PdSeO4 in C2/c was studied in r2SCAN, where its shear modulus μ equals 12 GPa and its elastic modulus (E) equals 31 GPa. Within r2SCAN+rVV10, Ag$_{3}$Cs$_{3}$P$_{2}$ in R$\bar{3}$m, rhombohedral is found to have a shear modulus μ of 9 GPa and an elastic modulus (E) of 25 GPa. In experiments on Si3N4 (P31c), the Young's modulus is 320 GPa (α, ceramic). In experiments on Si3N4 (phase not stated), the shear modulus is 123 GPa (ceramic, hot-pressed). alpha-silicon nitride was studied in r2SCAN, where its shear modulus μ equals 145 GPa and its elastic modulus (E) equals 362 GPa. Ba2YGaTe5 in Cmc21 was studied in r2SCAN+rVV10, where its shear modulus μ equals 17 GPa and its elastic modulus (E) equals 44 GPa. Within r2SCAN+rVV10, ordered Cd$_{0.25}$Zn$_{0.75}$Se in I$\bar{4}$2m, tetragonal is found to have a shear modulus μ of 25 GPa and an elastic modulus (E) of 66 GPa. BaPb2Bi2 in I4/mmm was studied in r2SCAN+rVV10, where its shear modulus μ equals 13 GPa and its elastic modulus (E) equals 34 GPa. Experimentally, RbBr (Fm-3m) has a shear modulus of 6.5 GPa (298 K, Hill average of single-crystal elastic constants, ultrasonic) and a Young's modulus of 17 GPa (polycrystal, 298 K). rock-salt rubidium bromide in Fm$\bar{3}$m, cubic was studied in r2SCAN, where its shear modulus μ equals 7 GPa and its elastic modulus (E) equals 18 GPa. Within r2SCAN, CdAg$_{2}$GeS$_{4}$ in I$\bar{4}$, tetragonal is found to have a shear modulus μ of 15 GPa and an elastic modulus (E) of 42 GPa. Al$_{2}$Zr$_{3}$O in P4/mbm, tetragonal was studied in r2SCAN, where its shear modulus μ equals 52 GPa and its elastic modulus (E) equals 137 GPa. Within r2SCAN, CaNb2N3 in P63/mcm is found to have a shear modulus μ of 171 GPa and an elastic modulus (E) of 418 GPa. Within r2SCAN, Zr$_{5}$HfC$_{5}$ in Cm, monoclinic is found to have a shear modulus μ of 150 GPa and an elastic modulus (E) of 358 GPa. Within PBEsol, NiTiY in P4/nmm, tetragonal is found to have a shear modulus μ of 36 GPa and an elastic modulus (E) of 97 GPa. Sn$_{2}$Pd in I4$_{1}$/acd, tetragonal was studied in r2SCAN+rVV10, where its shear modulus μ equals 33 GPa and its elastic modulus (E) equals 89 GPa. MgSiAsP in I212121 was studied in r2SCAN+rVV10, where its shear modulus μ equals 34 GPa and its elastic modulus (E) equals 89 GPa. Gd3YO6 in R-3 was studied in r2SCAN, where its shear modulus μ equals 59 GPa and its elastic modulus (E) equals 155 GPa. Within r2SCAN+rVV10, CuSbP$_{2}$Se$_{6}$ in R$\bar{3}$, rhombohedral is found to have a shear modulus μ of 14 GPa and an elastic modulus (E) of 37 GPa. SnZnAg$_{2}$Te$_{3}$Se in Cm, monoclinic was studied in r2SCAN+rVV10, where its shear modulus μ equals 14 GPa and its elastic modulus (E) equals 39 GPa. Within r2SCAN+rVV10, Au$_{3}$Ca$_{4}$Sb in Im$\bar{3}$m, cubic is found to have a shear modulus μ of 32 GPa and an elastic modulus (E) of 81 GPa. Within r2SCAN+rVV10, In$_{2}$AgAsS$_{2}$ in Cm, monoclinic is found to have a shear modulus μ of 18 GPa and an elastic modulus (E) of 49 GPa. GaCuY$_{2}$Ge$_{2}$ in Pmm2, orthorhombic was studied in r2SCAN, where its shear modulus μ equals 65 GPa and its elastic modulus (E) equals 157 GPa. Within r2SCAN, YF$_{3}$ (yttrium fluoride) in P$\bar{3}$c1, trigonal is found to have a shear modulus μ of 59 GPa and an elastic modulus (E) of 154 GPa. Within r2SCAN+rVV10, Hf$_{2}$Se (dihafnium selenide) in P6$_{3}$/mmc, hexagonal is found to have a shear modulus μ of 76 GPa and an elastic modulus (E) of 191 GPa. Within r2SCAN, InSbSe in Pm, monoclinic is found to have a shear modulus μ of 9 GPa and an elastic modulus (E) of 22 GPa. Within r2SCAN, Sc4SeS3 in Cmmm is found to have a shear modulus μ of 56 GPa and an elastic modulus (E) of 141 GPa. Within PBEsol, rock-salt SnAs in Fm-3m is found to have a shear modulus μ of 40 GPa and an elastic modulus (E) of 101 GPa. Within r2SCAN, Ta$_{3}$Li$_{4}$TeO$_{12}$ in P1, triclinic is found to have a shear modulus μ of 91 GPa and an elastic modulus (E) of 221 GPa. Sn$_{2}$Ir$_{2}$Sr in P4/nmm, tetragonal was studied in LDA, where its shear modulus μ equals 34 GPa and its elastic modulus (E) equals 93 GPa. Within r2SCAN, MnTi2S6 in P-3m1 is found to have a shear modulus μ of 22 GPa and an elastic modulus (E) of 53 GPa. Within r2SCAN, ReTa$_{3}$ in Fm$\bar{3}$m, cubic is found to have a shear modulus μ of 78 GPa and an elastic modulus (E) of 212 GPa. Within r2SCAN+rVV10, PtAgSbS$_{3}$ in P2$_{1}$2$_{1}$2$_{1}$, orthorhombic is found to have a shear modulus μ of 17 GPa and an elastic modulus (E) of 44 GPa. AgGeAs in C2, monoclinic was studied in r2SCAN+rVV10, where its shear modulus μ equals 26 GPa and its elastic modulus (E) equals 68 GPa. Y$_{4}$AsS$_{2}$ in Cmcm, orthorhombic was studied in r2SCAN, where its shear modulus μ equals 38 GPa and its elastic modulus (E) equals 100 GPa.